Computed values

An O atom (neighbours Ga at 1.86 Å (which has 3 O), Ga at 1.88 Å (4 O), In at 2.08 Å (5 O); 2.97 Å from the defect) at an O vacancy (charge +1; the missing O was bonded to 2 In and 1 Ga; nearest metals Ga at 1.8 Å, In at 2.3 Å, In at 2.4 Å, Ga at 3.2 Å and In at 3.4 Å) in low-density a-InGaZnO4 (ρ = 5.24 g/cm³) was studied in r²SCAN (remark: not checked against measurements; a learned potential made the glass; this form is never the stable one in HSE06), where its oxygen-17 isotropic hyperfine coupling (HFC) equals -43.2 MHz, its smallest-magnitude principal component of the oxygen-17 hyperfine interaction equals -34.7 MHz, its ¹⁷O hyperfine principal value (intermediate in magnitude) equals -34.8 MHz and its largest-magnitude principal value of the ¹⁷O hyperfine tensor equals -60.0 MHz. An O atom (neighbours Ga at 1.83 Å (which has 4 O), Ga at 1.87 Å (3 O), Zn at 2.07 Å (5 O); 3.2 Å from the defect) at an O vacancy (charge +1; the missing O was bonded to 2 Ga and 2 Zn; nearest metals Zn at 1.7 Å, Ga at 1.8 Å, Ga at 2.2 Å, Zn at 2.9 Å and Ga at 3.6 Å) in amorphous ternary oxide containing gallium and zinc in a mole ratio of 1 to 2 was studied in HSE06 on r2SCAN geometries (remark: not checked against measurements; a learned potential made the glass; this form is never the stable one in HSE06), where its oxygen-17 isotropic hyperfine coupling (HFC) equals -38.3 MHz, its smallest-magnitude principal component of the oxygen-17 hyperfine interaction equals -24.7 MHz, its ¹⁷O hyperfine principal value (intermediate in magnitude) equals -25.4 MHz and its largest-magnitude principal value of the ¹⁷O hyperfine tensor equals -64.9 MHz. An O atom (neighbours Ga at 1.89 Å (which has 4 O), Ga at 1.95 Å (3 O), In at 2.24 Å (6 O), In at 2.32 Å (6 O); 3.28 Å from the defect) at an O vacancy holding one H (charge 0; as H on metal; the missing O was bonded to 2 Ga and 1 Zn; nearest metals Ga at 1.7 Å, Zn at 1.9 Å, Ga at 1.9 Å, Ga at 2.9 Å and Zn at 3.5 Å) in amorphous phase of In-Ga-Zn-O with 1:3:2 cation stoichiometry was studied in LAK on r2SCAN geometries (remark: not checked against measurements; a learned potential made the glass; this form is never the stable one in HSE06), where its oxygen-17 isotropic hyperfine coupling (HFC) equals -72.7 MHz, its smallest-magnitude principal component of the oxygen-17 hyperfine interaction equals -61.2 MHz, its ¹⁷O hyperfine principal value (intermediate in magnitude) equals -61.4 MHz and its largest-magnitude principal value of the ¹⁷O hyperfine tensor equals -95.5 MHz. Within HSE06 on r2SCAN geometries, an O atom (neighbours Zn at 1.93 Å (which has 3 O), Zn at 2.03 Å (4 O), Zn at 2.07 Å (3 O), Zn at 2.14 Å (4 O); 3.1 Å from the defect) at an O vacancy holding one H (charge 0; as H on metal; the missing O was bonded to 4 Zn; nearest metals Zn at 1.7 Å, Zn at 2.1 Å, Zn at 2.2 Å, Zn at 2.7 Å and Ga at 3.2 Å) in amorphous ternary oxide containing gallium and zinc in a mole ratio of 1 to 5 (remark: not checked against measurements; a learned potential made the glass; it may ionize in a larger cell; this form is never the stable one in HSE06) is found to have an oxygen-17 isotropic hyperfine coupling (HFC) of -130 MHz, a smallest-magnitude principal component of the oxygen-17 hyperfine interaction of -122 MHz, a ¹⁷O hyperfine principal value (intermediate in magnitude) of -123 MHz and a largest-magnitude principal value of the ¹⁷O hyperfine tensor of -144 MHz. Within HSE06 on r2SCAN geometries, an O atom (neighbours Ga at 1.91 Å (which has 4 O), Zn at 1.99 Å (5 O), Ga at 2.02 Å (5 O), Zn at 2.14 Å (4 O); 2.33 Å from the defect) at an O vacancy holding two H (charge +1; as two H on metals; the missing O was bonded to 3 Ga and 1 Zn; nearest metals Ga at 1.8 Å, Ga at 2.0 Å, Ga at 2.4 Å, Zn at 2.5 Å and Ga at 3.5 Å) in amorphous phase of In-Ga-Zn-O with 1:4:1 cation stoichiometry (remark: a learned potential made the glass; the structure isn't a minimum in HSE06; this form is never the stable one in HSE06) is found to have an oxygen-17 isotropic hyperfine coupling (HFC) of -51.6 MHz, a smallest-magnitude principal component of the oxygen-17 hyperfine interaction of -31.7 MHz, a ¹⁷O hyperfine principal value (intermediate in magnitude) of -31.9 MHz and a largest-magnitude principal value of the ¹⁷O hyperfine tensor of -91.1 MHz. An O atom (neighbours Ga at 1.89 Å (which has 5 O), Ga at 1.89 Å (4 O), Ga at 1.94 Å (4 O); 2.77 Å from the defect) at an O vacancy (charge +1; the missing O was bonded to 3 Ga; nearest metals Ga at 1.7 Å, Ga at 2.1 Å, Ga at 2.4 Å, Ga at 2.6 Å and Ga at 3.3 Å) in Ga2O3 with an amorphous structure was studied in HSE06 on r2SCAN geometries (remark: not checked against measurements; a learned potential made the glass; this form is never the stable one in HSE06), where its oxygen-17 isotropic hyperfine coupling (HFC) equals -73.0 MHz, its smallest-magnitude principal component of the oxygen-17 hyperfine interaction equals -62.2 MHz, its ¹⁷O hyperfine principal value (intermediate in magnitude) equals -62.7 MHz and its largest-magnitude principal value of the ¹⁷O hyperfine tensor equals -94.0 MHz. An O atom (neighbours Ga at 1.84 Å (which has 5 O), Ga at 1.87 Å (5 O), In at 2.19 Å (6 O); H at 2.29 Å; 2.29 Å from the defect) at interstitial H (charge 0; as H on metal; nearest metals Ga at 2.0 Å, Ga at 2.7 Å, Ga at 2.8 Å, Ga at 3.0 Å and Ga at 3.1 Å) in amorphous ternary oxide containing indium and gallium in a mole ratio of 1 to 2 was studied in HSE06 on r2SCAN geometries (remark: a learned potential made the glass; this form is never the stable one in HSE06), where its oxygen-17 isotropic hyperfine coupling (HFC) equals -17.7 MHz, its smallest-magnitude principal component of the oxygen-17 hyperfine interaction equals -10.0 MHz, its ¹⁷O hyperfine principal value (intermediate in magnitude) equals -10.0 MHz and its largest-magnitude principal value of the ¹⁷O hyperfine tensor equals -33.2 MHz. Within LAK on r2SCAN geometries, an O atom (neighbours Ga at 1.83 Å (which has 3 O), Zn at 1.95 Å (4 O), In at 2.16 Å (6 O); 2.6 Å from the defect) at an O vacancy (charge +1; the missing O was bonded to 1 In, 1 Ga and 1 Zn; nearest metals Ga at 1.6 Å, Zn at 1.7 Å, In at 2.3 Å, Zn at 3.4 Å and In at 3.5 Å) in amorphous In-Ga-Zn oxide (In:Ga:Zn = 5:1:3) (remark: not checked against measurements; a learned potential made the glass; it may ionize in a larger cell; this form is never the stable one in HSE06) is found to have an oxygen-17 isotropic hyperfine coupling (HFC) of -48.9 MHz, a smallest-magnitude principal component of the oxygen-17 hyperfine interaction of -38.0 MHz, a ¹⁷O hyperfine principal value (intermediate in magnitude) of -38.3 MHz and a largest-magnitude principal value of the ¹⁷O hyperfine tensor of -70.4 MHz. Within r²SCAN, an O atom (neighbours Zn at 1.90 Å (which has 4 O), In at 2.05 Å (5 O), In at 2.14 Å (6 O); 2.43 Å from the defect) at an O vacancy holding two H (charge +1; as two H on metals; the missing O was bonded to 2 In and 1 Ga; nearest metals Ga at 1.7 Å, In at 2.1 Å, Zn at 3.1 Å, In at 3.3 Å and Zn at 3.3 Å) in amorphous In-Ga-Zn oxide (In:Ga:Zn = 5:1:6) (remark: a learned potential made the glass; the structure isn't a minimum in HSE06; this form is never the stable one in HSE06) is found to have an oxygen-17 isotropic hyperfine coupling (HFC) of -40.1 MHz, a smallest-magnitude principal component of the oxygen-17 hyperfine interaction of -15.7 MHz, a ¹⁷O hyperfine principal value (intermediate in magnitude) of -15.8 MHz and a largest-magnitude principal value of the ¹⁷O hyperfine tensor of -88.8 MHz. Within LAK on r2SCAN geometries, an O atom (neighbours Ga at 1.85 Å (which has 4 O), Ga at 1.85 Å (3 O), In at 2.19 Å (4 O); 2.29 Å from the defect) at an O vacancy holding one H (charge 0; as H on metal; the missing O was bonded to 2 In, 1 Ga and 1 Zn; nearest metals In at 1.9 Å, Zn at 2.0 Å, Ga at 2.6 Å, In at 2.6 Å and Zn at 3.0 Å) in amorphous phase of In-Ga-Zn-O with 1:3:6 cation stoichiometry (remark: not checked against measurements; a learned potential made the glass; this form is never the stable one in HSE06) is found to have an oxygen-17 isotropic hyperfine coupling (HFC) of -44.2 MHz, a smallest-magnitude principal component of the oxygen-17 hyperfine interaction of -35.1 MHz, a ¹⁷O hyperfine principal value (intermediate in magnitude) of -35.3 MHz and a largest-magnitude principal value of the ¹⁷O hyperfine tensor of -62.1 MHz. An O atom (neighbours Ga at 1.80 Å (which has 5 O), Ga at 1.86 Å (4 O), In at 2.07 Å (4 O); 3.74 Å from the defect) at an O vacancy holding one H (charge 0; as H on metal; the missing O was bonded to 3 In; nearest metals In at 1.9 Å, In at 2.1 Å, Ga at 3.2 Å, In at 3.3 Å and In at 3.5 Å) in amorphous In-Ga oxide (In:Ga = 1:1) was studied in HSE06 on r2SCAN geometries (remark: not checked against measurements; a learned potential made the glass; it may ionize in a larger cell; this form is never the stable one in HSE06), where its oxygen-17 isotropic hyperfine coupling (HFC) equals -60.5 MHz, its smallest-magnitude principal component of the oxygen-17 hyperfine interaction equals -49.2 MHz, its ¹⁷O hyperfine principal value (intermediate in magnitude) equals -49.5 MHz and its largest-magnitude principal value of the ¹⁷O hyperfine tensor equals -83.0 MHz. An O atom (neighbours Ga at 1.84 Å (which has 3 O), Ga at 1.87 Å (4 O), Zn at 2.20 Å (5 O), Zn at 2.23 Å (5 O); 2.95 Å from the defect) at an O vacancy (charge +1; the missing O was bonded to 3 Ga; nearest metals Ga at 1.7 Å, Ga at 1.9 Å, Ga at 2.1 Å, Ga at 2.8 Å and Zn at 3.1 Å) in amorphous ternary oxide containing gallium and zinc in a mole ratio of 5 to 1 was studied in HSE06 on r2SCAN geometries (remark: not checked against measurements; a learned potential made the glass; this form is never the stable one in HSE06), where its oxygen-17 isotropic hyperfine coupling (HFC) equals -35.8 MHz, its smallest-magnitude principal component of the oxygen-17 hyperfine interaction equals -24.3 MHz, its ¹⁷O hyperfine principal value (intermediate in magnitude) equals -24.7 MHz and its largest-magnitude principal value of the ¹⁷O hyperfine tensor equals -58.4 MHz. Within r²SCAN, an O atom (neighbours Ga at 1.79 Å (which has 3 O), Ga at 1.84 Å (4 O), Ga at 2.01 Å (5 O); 2.57 Å from the defect) at an O vacancy (charge +1; the missing O was bonded to 2 Ga and 1 Zn; nearest metals Ga at 1.9 Å, Zn at 1.9 Å, Ga at 1.9 Å, Ga at 3.1 Å and Ga at 3.3 Å) in amorphous phase of In-Ga-Zn-O with 1:2:1 cation stoichiometry (remark: not checked against measurements; a learned potential made the glass; the structure isn't a minimum in HSE06; this form is never the stable one in HSE06) is found to have an oxygen-17 isotropic hyperfine coupling (HFC) of -33.2 MHz, a smallest-magnitude principal component of the oxygen-17 hyperfine interaction of -19.9 MHz, a ¹⁷O hyperfine principal value (intermediate in magnitude) of -20.7 MHz and a largest-magnitude principal value of the ¹⁷O hyperfine tensor of -59.1 MHz. Within LAK on r2SCAN geometries, an O atom (neighbours In at 2.04 Å (which has 4 O), In at 2.11 Å (6 O), In at 2.15 Å (5 O); 3.33 Å from the defect) at an O vacancy (charge +1; the missing O was bonded to 4 In; nearest metals In at 2.0 Å, In at 2.3 Å, In at 2.6 Å, In at 3.4 Å and In at 3.9 Å) in amorphous ternary oxide containing indium and gallium in a mole ratio of 3 to 1 (remark: not checked against measurements; a learned potential made the glass; it may ionize in a larger cell; this form is never the stable one in HSE06) is found to have an oxygen-17 isotropic hyperfine coupling (HFC) of -37.0 MHz, a smallest-magnitude principal component of the oxygen-17 hyperfine interaction of -27.5 MHz, a ¹⁷O hyperfine principal value (intermediate in magnitude) of -27.6 MHz and a largest-magnitude principal value of the ¹⁷O hyperfine tensor of -55.9 MHz. Within LAK on r2SCAN geometries, an O atom (neighbours Ga at 1.83 Å (which has 4 O), Zn at 1.93 Å (5 O), In at 2.09 Å (4 O); 3.13 Å from the defect) at an O vacancy (charge +1; the missing O was bonded to 3 In; nearest metals In at 2.0 Å, In at 2.1 Å, In at 2.5 Å, Zn at 3.4 Å and Ga at 3.5 Å) in amorphous phase of In-Ga-Zn-O with 2:3:1 cation stoichiometry (remark: not checked against measurements; a learned potential made the glass; this form is never the stable one in HSE06) is found to have an oxygen-17 isotropic hyperfine coupling (HFC) of -40.4 MHz, a smallest-magnitude principal component of the oxygen-17 hyperfine interaction of -30.6 MHz, a ¹⁷O hyperfine principal value (intermediate in magnitude) of -30.7 MHz and a largest-magnitude principal value of the ¹⁷O hyperfine tensor of -59.8 MHz. An O atom (neighbours Ga at 1.84 Å (which has 4 O), Zn at 1.92 Å (4 O), Zn at 1.94 Å (4 O); H at 2.15 Å; 2.15 Å from the defect) at interstitial H (charge 0; as H on metal; nearest metals Zn at 1.7 Å, Ga at 2.0 Å, Zn at 2.3 Å, Ga at 2.5 Å and Ga at 3.4 Å) in amorphous phase of In-Ga-Zn-O with 1:1:2 cation stoichiometry was studied in HSE06 on r2SCAN geometries (remark: a learned potential made the glass; the structure isn't a minimum in HSE06; this form is never the stable one in HSE06), where its oxygen-17 isotropic hyperfine coupling (HFC) equals -51.0 MHz, its smallest-magnitude principal component of the oxygen-17 hyperfine interaction equals -13.0 MHz, its ¹⁷O hyperfine principal value (intermediate in magnitude) equals -13.0 MHz and its largest-magnitude principal value of the ¹⁷O hyperfine tensor equals -129 MHz. Within HSE06 on r2SCAN geometries, an O atom (neighbours Ga at 1.86 Å (which has 4 O), Zn at 2.11 Å (4 O), Zn at 2.30 Å (5 O), In at 2.39 Å (6 O); 2.46 Å from the defect) at interstitial H (charge 0; as H on metal; nearest metals Zn at 1.7 Å, Ga at 2.0 Å, In at 2.9 Å, In at 3.0 Å and Ga at 3.2 Å) in amorphous phase of In-Ga-Zn-O with 2:1:2 cation stoichiometry (remark: a learned potential made the glass; the structure isn't a minimum in HSE06; this form is never the stable one in HSE06) is found to have an oxygen-17 isotropic hyperfine coupling (HFC) of -32.7 MHz, a smallest-magnitude principal component of the oxygen-17 hyperfine interaction of -4.0 MHz, a ¹⁷O hyperfine principal value (intermediate in magnitude) of -4.7 MHz and a largest-magnitude principal value of the ¹⁷O hyperfine tensor of -89.4 MHz. Within HSE06 on r2SCAN geometries, an O atom (neighbours Zn at 1.97 Å (which has 5 O), Zn at 1.97 Å (4 O), Zn at 2.00 Å (4 O); H at 2.26 Å; 2.26 Å from the defect) with the most spin in its sphere at interstitial H (charge 0; as H on metal; nearest metals Zn at 1.8 Å, Zn at 1.9 Å, Zn at 2.9 Å, Zn at 2.9 Å and Ga at 3.2 Å) in amorphous phase of In-Ga-Zn-O with 1:1:4 cation stoichiometry (remark: a learned potential made the glass; this form is never the stable one in HSE06) is found to have an oxygen-17 isotropic hyperfine coupling (HFC) of -55.0 MHz, a smallest-magnitude principal component of the oxygen-17 hyperfine interaction of -6.0 MHz, a ¹⁷O hyperfine principal value (intermediate in magnitude) of -7.0 MHz and a largest-magnitude principal value of the ¹⁷O hyperfine tensor of -154 MHz.